Calculated properties

| Compound | Space group | Case | Method | Remark | Result |
|---|---|---|---|---|---|
| 4H-SiC | P63mc, no. 186 | interstitial Ni (Ni_{i}), polytype 4H, +1 charge state, 1 unpaired electron, without free-carrier scattering, averaged over all directions | r2SCAN + T-matrix and Boltzmann transport | this method missed its lab check on dopants that give free carriers; the defect's scattering is probably a little low; leaves out scattering by the defect's spin or reorientation; rough, as it's largely extrapolated to long waves; rough, as its electronic state depends on the k-points | lattice thermal conductivity at room temperature for a defect concentration of 1 × 10²¹ cm⁻³ 60.4 W/(m K) |
| wurtzite ZnO | - | Cr atom occupying a Zn lattice site (CrZn), defect conc. 1E20/cm3, q = +1, 3 unpaired e⁻, excl. free-carrier scattering | r2SCAN + T-matrix and Boltzmann transport | this method missed its lab check on dopants that give free carriers; the defect's scattering is probably a little low; leaves out scattering by the defect's spin or reorientation | phonon thermal conductivity normal to the c-axis at room temperature 32.6 W/(m K); κ_L ∥ c at room temperature 37.2 W/(m K) |
| ZnInGaO4 | R3m | vacancy on Zn's site, ordered model, charge -2, no free-carrier scattering, 1e20 defects/cm³ | r2SCAN + T-matrix and Boltzmann transport | this method missed its lab check on dopants that give free carriers; the defect's scattering is probably a little low; the real, disordered material conducts heat much less well; a lower structure may have been missed; this charge state may not be the stable one | κ_L ∥ c at room temperature 13.9 W/(m K) |
| alpha-Al2O3 | R-3c, no. 167 | C atom occupying an O lattice site (CO), charge state 0, 2 unpaired spins, defect concentration 1e20 cm⁻³, isotropic average | HSE06 (partly with r2SCAN force constants) + T-matrix and Boltzmann transport | the same calculation in r2SCAN missed its lab check; leaves out scattering by the defect's spin or reorientation | lattice thermal conductivity at room temperature with defect scattering from the mass difference only 37.2 W/(m K); lattice thermal conductivity at room temperature with defect scattering from force-constant changes only 34.9 W/(m K) |
| β-Ga2O3 | - | C atom occupying an O lattice site (CO), threefold O site adjacent to two tetrahedral Ga, charge -1, 1 unpaired electron(s), free carriers not included as scatterers, mean over directions | HSE06 (partly with r2SCAN force constants) + T-matrix and Boltzmann transport | the same calculation in r2SCAN missed its lab check on dopants that give free carriers; the defect's scattering is probably a little low; leaves out scattering by the defect's spin or reorientation | lattice contribution to the thermal conductivity at room temperature with 1 × 10¹⁷ defects per cm³ 16.2 W/(m K); lattice thermal conductivity (LTC) with 1 × 10^18 defects/cm^3 at room temperature 16.2 W/(m K); κ_lat(300 K) at a defect concentration of 1×10¹⁹ cm⁻³ 16.1 W/(m K); phononic thermal conductivity at room temperature with 1 × 10²⁰ defects per cubic centimeter 15.4 W/(m K); lattice thermal conductivity at room temperature for a defect concentration of 1 × 10²¹ cm⁻³ 11.6 W/(m K) |
| bixbyite In2O3 | - | Mn atom occupying an In lattice site (MnIn), indium site with C2 site symmetry, charge +1, 3 unpaired electrons, no scattering by free carriers, 1e20 defects per cm³ | HSE06 (partly with r2SCAN force constants) + T-matrix and Boltzmann transport | the same calculation in r2SCAN missed its lab check on dopants that give free carriers; the defect's scattering is probably a little low; leaves out scattering by the defect's spin or reorientation | lattice thermal conductivity at room temperature with defect scattering from force-constant changes only 12.0 W/(m K) |
| hexagonal GaN | - | interstitial As (As_{i}), q = +3, without phonon-carrier scattering, orientational average | HSE06 (partly with r2SCAN force constants) + T-matrix and Boltzmann transport | the same calculation in r2SCAN missed its lab check on dopants that give free carriers; the defect's scattering is probably a little low; rough, as it's largely extrapolated to long waves | lattice thermal conductivity at room temperature for a defect concentration of 1 × 10²¹ cm⁻³ 32.3 W/(m K) |
| wurtzite InN | - | Si atom occupying an In lattice site (SiIn), q = +1, without phonon-carrier scattering, orientational average | r2SCAN + T-matrix and Boltzmann transport | this method missed its lab check on dopants that give free carriers; the defect's scattering is probably a little low | lattice contribution to the thermal conductivity at room temperature with 1 × 10¹⁷ defects per cm³ 117 W/(m K); lattice thermal conductivity (LTC) with 1 × 10^18 defects/cm^3 at room temperature 115 W/(m K); κ_lat(300 K) at a defect concentration of 1×10¹⁹ cm⁻³ 100 W/(m K); phononic thermal conductivity at room temperature with 1 × 10²⁰ defects per cubic centimeter 60.0 W/(m K); lattice thermal conductivity at room temperature for a defect concentration of 1 × 10²¹ cm⁻³ 22.5 W/(m K) |
| zinc-blende BP | F-43m | interstitial W, neutral | r2SCAN + T-matrix and Boltzmann transport | this method missed its lab check; rough, as it's largely extrapolated to long waves; rough, as a distortion around the defect is nearly unstable; its structure depends on the supercell's size | lattice thermal conductivity at room temperature for a defect concentration of 1 × 10²¹ cm⁻³ 15.5 W/(m K) |
| AlSb | F-43m | S on Sb's site, charge +1, no free-carrier scattering, 1e20 defects/cm³ | PBEsol (partly with r2SCAN force constants) + T-matrix and Boltzmann transport | the same calculation in r2SCAN missed its lab check on dopants that give free carriers; the defect's scattering is probably a little low | lattice thermal conductivity at room temperature with defect scattering from force-constant changes only 31.9 W/(m K) |
| wurtzite AlN | - | interstitial Ti (Ti_{i}), charge state +2, 2 unpaired electrons, free-carrier scattering neglected, directionally averaged | r2SCAN + T-matrix and Boltzmann transport | this method missed its lab check on dopants that give free carriers; the defect's scattering is probably a little low; leaves out scattering by the defect's spin or reorientation | lattice contribution to the thermal conductivity at room temperature with 1 × 10¹⁷ defects per cm³ 344 W/(m K); lattice thermal conductivity (LTC) with 1 × 10^18 defects/cm^3 at room temperature 337 W/(m K); κ_lat(300 K) at a defect concentration of 1×10¹⁹ cm⁻³ 286 W/(m K); phononic thermal conductivity at room temperature with 1 × 10²⁰ defects per cubic centimeter 151 W/(m K); lattice thermal conductivity at room temperature for a defect concentration of 1 × 10²¹ cm⁻³ 53.5 W/(m K) |
| cubic C | Fd-3m, no. 227 | substitutional I (IC), q = +2, 1 unpaired spin, without phonon-carrier scattering | HSE06 (partly with r2SCAN force constants) + T-matrix and Boltzmann transport | the same calculation in r2SCAN missed its lab check on dopants that give free carriers; leaves out scattering by the defect's spin or reorientation; from a small supercell, whose images affect the defect strongly | lattice contribution to the thermal conductivity at room temperature with 1 × 10¹⁷ defects per cm³ 2560 W/(m K); lattice thermal conductivity (LTC) with 1 × 10^18 defects/cm^3 at room temperature 2250 W/(m K); κ_lat(300 K) at a defect concentration of 1×10¹⁹ cm⁻³ 1270 W/(m K); phononic thermal conductivity at room temperature with 1 × 10²⁰ defects per cubic centimeter 346 W/(m K) |
| zinc-blende ZnSe | - | As atom occupying a Se lattice site (AsSe), q = -1, defect density 1×10²⁰ cm⁻³, without phonon-carrier scattering | r2SCAN + T-matrix and Boltzmann transport | this method missed its lab check on dopants that give free carriers; the change in the bonds probably reaches beyond the atoms calculated | lattice thermal conductivity at room temperature with defect scattering from the mass difference only 18.2 W/(m K) |
| B3 AlP | - | Ta atom occupying an Al lattice site (TaAl), q = +2, defect density 1×10²⁰ cm⁻³, without phonon-carrier scattering | HSE06 (partly with r2SCAN force constants) + T-matrix and Boltzmann transport | the same calculation in r2SCAN missed its lab check on dopants that give free carriers; from a small supercell, whose images affect the defect strongly | lattice thermal conductivity at room temperature with defect scattering from the mass difference only 40.2 W/(m K) |